First-principles data

compound, symmetry, system, theory, remark, result
"dimerized Ge(100) (2×1) fully covered by OH/H pairs, one per dimer, with the OH groups in line along one side of the row", -, "Zr atom (in Cl3Zr; bonded to 3 Cl, and to 2 O of the surface) of reacted ZrCl4 (split into Cl3HOZr (with OH from the slab, on O) and Cl (on Ge)), coverage 0.78 × 10¹⁴ cm⁻²", HSE06 ΔSCF on r2SCAN+rVV10 geometries, "its lab check passed, but had no case like this; its calibration, in a metal, may not carry over; other products may be lower; less sure, as electrons probably drifted into a level that the hole pulls down; less sure for a transition metal in a compound", "Zr 3d5/2 binding energy (referenced to the vacuum level of the adsorbate-free surface, calibrated to one measured line) 186.89 eV"
2×1-reconstructed (100) face of silicon with each row consisting of identically oriented NH₂–Si–Si–H dimers, -, "band of the Hf-N stretch of NH bonded to Hf and Si (one mode per cell) at the reacting site after the step N-H* + Hf(NEtMe)4 → N-Hf(NEtMe)3* + HNEtMe, 1.2 nm² per periodic cell", GGA-PBEsol, not checked against measurements; the product may have lower forms, infrared intensity per cell for polarization perpendicular to the surface 2.8 km/mol
β-Si3N4(0001) with 6.0 NH2 and 6.0 NH per nm², -, "band of the skeletal bend at C bonded to Mo and O (mixed with the skeletal bend at Mo bonded to five C and N; one mode per cell) at the reacting site after the step Mo(CO)6 → Mo(CO)5* + CO, 1.5 nm² cell", r2SCAN+rVV10, such values missed their lab check in r2SCAN+rVV10; the product may have lower forms, ω_harm 489 cm⁻¹; harmonic frequency with H replaced by D 489 cm⁻¹
"(110) surface of molybdenum, initially bare, with 10.7 chlorine atoms added per square nanometer", -, "recoil ejection of Cl from the surface, 0.84 nm² slab at 0 K, outermost Cl launched along the outward normal, 1 bond to substrate Mo", r2SCAN molecular dynamics, "this method missed its lab check on differences between elements' cohesive energies; the fragment may still share charge with the slab where its flight was stopped; from the kinematics of one elastic head-on hit from behind, so not a sputtering threshold", E_min for He ions to deliver the threshold recoil 9.14 eV; E_min for Ne ions to deliver the threshold recoil 3.61 eV; E_min for Ar ions to deliver the threshold recoil 3.35 eV; E_min for Kr ions to deliver the threshold recoil 3.99 eV; E_min for Xe ions to deliver the threshold recoil 4.98 eV; lowest primary electron energy able to impart the threshold recoil 51.3 keV
CH₃C(O)CHCHCHCH on Pt(111), -, -, RPBE//rev-vdW-DF2, the same calculation in rev-vdW-DF2 missed its lab check, formation energy w.r.t. CH₄(g) + H₂O(g) + H₂(g) 7.77 eV
HfSiO4, I41/amd, "V migration by the interstitial mechanism, path: the lowest for long-range travel along one line, charge +2", HSE, the supercell may bias an open shell's anisotropy; not checked against measurements, "strain derivative of the migration barrier for biaxial strain in the (001) plane (tensile positive) -129 meV/%; minimum strain derivative of the migration barrier over orientations, uniaxial stress along [100] (tensile strain positive) -66 meV/%; highest change in migration barrier per unit tensile strain over all orientations, uniaxial stress along [100] -57 meV/%"
corundum (Al₂O₃), -, "defect pair of a La dopant on an Al site and a Ga dopant on an Al site, charge +2, spin 1, about C1 symmetry, nucleus: O with 3 Al at 1.87 to 1.99 Å, with the most spin", HSE, -, l = 1 component of the spin population in the atom's PAW sphere 0.523 electrons
HfF4(100) with one added HfF4 unit, -, "reaction HfH2* + 2 F* → HfH2F2(g) at the added Hf atom (originally bonded to 6 F), 1.52 nm² cell", HSE06-D3(BJ)//r2SCAN+rVV10, not checked against measurements, energy change on desorption of the etch product 1.97 eV
diamond (C), -, "Ir at a substitutional site, charge 0, spin 1/2, about C3v symmetry, nucleus: Ir with 12 C at 1.84 to 2.58 Å, part of the defect and with the most spin", DD-PBE0 on HSE06 geometries, "transition-metal guests' couplings missed their lab check; the orbital term is left out, and may be large; the isotropic part lacks core polarization", anisotropic ¹⁹³Ir hyperfine constant b (A∥ = a + 2b) 51.4 MHz
a-LaAlO₃, -, "one H2 molecule, at one cell's bottleneck, in a ring of 1 Al, 3 La and 4 O atoms, centred 1.83 Å from the nearest atom of the undisturbed glass, closest contact H to O 1.89 Å, at the transition state", r2SCAN+rVV10, "a learned potential made the glass; for the intact gas, which may also react with the glass; a lower path may be missing", "harmonic vibrational frequency of the guest's highest mode with the glass atoms frozen 4090 cm⁻¹; ω_harm of the guest (2nd highest mode, fixed host) 1180 cm⁻¹; 3rd highest harmonic eigenfrequency of the guest with the glass immobilised 1050 cm⁻¹; ω_harm of the guest (4th highest mode, fixed host) 610 cm⁻¹; ω_harm of the guest (5th highest mode, fixed host) 550 cm⁻¹"
the reaction Si2H6* → 2 SiH3* on Ir(111) precovered with 3.1 acac per nm², -, "1.61 nm² cell, acac: acetylacetonate", harmonic transition-state theory on optB88-vdW//rev-vdW-DF2, "the same calculation in rev-vdW-DF2 missed its lab check on clean surfaces' barriers; it may split as it lands; the layer has a lower arrangement that the search missed; the layer rearranges into a higher form than its reference, and a lower one may exist; the search may have missed a lower arrangement of the layer; the path may rise further; only an estimate, as no saddle converged", log10 of the forward rate constant in s⁻¹ at 200 °C 3.6; log10 of the forward rate constant in s⁻¹ at 300 °C 4.8; log10 of the forward rate constant in s⁻¹ at 400 °C 5.7
reaction SiH3CH3* → CH3* + SiH3* on Si-terminated tetragonal MoSi2(112) precovered with 3.6 (Cp) per nm², -, slab cell with a surface area of 1.65 nm², harmonic transition-state theory on RPBE//rev-vdW-DF2, "the barrier may be too high, as the path starts above the reactants' lowest state; the layer rearranges into a higher form than its reference, and a lower one may exist; the search may have missed a lower arrangement of the layer", decadic logarithm of the reactive sticking coefficient at 300 °C in the absence of blocking by the layer -33.2